DFT results

An arsenic self-interstitial (Asᵢ) in wurtzite indium arsenide [P6₃mc, no. 186] (growth conditions giving the lowest defect formation energy) was studied in r2SCAN+rVV10 with HSE06 band edges, where its formation energy E_f of the defect with charge +1 for a Fermi level at the top of the valence band equals 2.15 eV, its formation energy E_f of the defect with charge 0 for a Fermi level at the top of the valence band equals 2.52 eV and its formation energy E_f of the defect with charge -1 for a Fermi level at the top of the valence band equals 3.40 eV. Within r2SCAN with HSE06 band edges, lithium replacing strontium (LiSr) in Ba₆SrZrB₆O₁₈ [R3̄, no. 148] (growth conditions giving the lowest defect formation energy) (remark: further charges may be stable) is found to have a formation energy E_f of the defect with charge 0 for a Fermi level at the top of the valence band of 2.08 eV and a formation energy E_f of the defect with charge -1 for a Fermi level at the top of the valence band of 3.60 eV. Nitrogen replacing sulfur (NS) in palladium thiophosphate [P3̄m1, no. 164] (6i site at (0.18, 0.82, 0.19), under the growth conditions most favorable for the defect) was studied in r2SCAN+rVV10 with HSE06 band edges, where its formation energy E_f of the defect with charge +1 for a Fermi level at the top of the valence band equals 2.75 eV, its formation energy E_f of the defect with charge 0 for a Fermi level at the top of the valence band equals 3.04 eV and its formation energy E_f of the defect with charge -1 for a Fermi level at the top of the valence band equals 4.20 eV. Within r2SCAN with HSE06 band edges, the copper vacancy (VCu) in HgCu₂GeSeS₃ [Cm, no. 8] (growth conditions giving the lowest defect formation energy) is found to have a formation energy E_f of the defect with charge 0 for a Fermi level at the top of the valence band of 0.75 eV and a formation energy E_f of the defect with charge -1 for a Fermi level at the top of the valence band of 0.79 eV.